First-principles data

Task: estimate the DFT-r2SCAN result for InCuAsO4 (I-4) (remark: doubtful: two programs disagree under PBEsol).
Answer: c 5.865 Å